α-quartz SiO2 in P3221, C on Si's site next to Hf on Si's site, charge 0 / DFT-r2SCAN / atoms-in-molecules (AIM) charge of one oxygen atom 0.7 Å from the defect's center: -1.24 e / atoms-in-molecules (AIM) charge of one oxygen atom 2.0 Å from the defect's center: -1.40 e / atoms-in-molecules (AIM) charge of one oxygen atom 2.5 Å from the defect's center: -1.39 e / average net Bader charge of 2 oxygen atoms at a distance of 2.6 Å from the defect centre: -1.41 e / atoms-in-molecules (AIM) charge of one oxygen atom 2.9 Å from the defect's center: -1.43 e / atoms-in-molecules (AIM) charge of one oxygen atom 3.1 Å from the defect's center: -1.44 e
a-Al₂O₃ with OH coverage of 7.2 nm⁻², surface O atom (bonded to H and 2 Al; donating an H bond to Cl; 2.5 Å below the adsorbate-free surface's top heavy atom) beside intact adsorbed HfCl4, 0.90 nm⁻² coverage / r²SCAN on r²SCAN+rVV10 geometries (remark: one small patch, and a learned potential made the glass; the surface is metastable, as it has a lower form; a bond of the surface opens) / atoms-in-molecules (AIM) charge on O in the ground state: -1.53 e / net Bader charge of the core-ionized oxygen atom, core-hole charge included: -0.93 e
hydroxylated (-111) face of monoclinic-phase HfO₂ bearing 2.3 terminal and 2.3 bridging OH groups per square nanometer, surface O atom (bonded to H and Hf, and to C of the adsorbate; 0.3 Å above the adsorbate-free surface's top heavy atom) beside intact adsorbed acetone, 0.76 nm⁻² coverage / r²SCAN on r²SCAN+rVV10 geometries (remark: a bond of the surface opens) / atoms-in-molecules (AIM) charge on O in the ground state: -1.22 e / net Bader charge of the core-ionized oxygen atom, core-hole charge included: -0.81 e